ZnTe (space group F$\bar{4}$3m), Sb$_{Te}$ / DD-RSH-CAM / nearest-neighbour Sb–Zn distance, charge state +1: 2.62 angstrom / off-centre displacement of the Sb atom at charge +1: 0.07 angstrom / nearest-neighbour Sb–Zn distance, charge state 0: 2.57 angstrom / off-centre displacement of the Sb atom at charge 0: 0.06 angstrom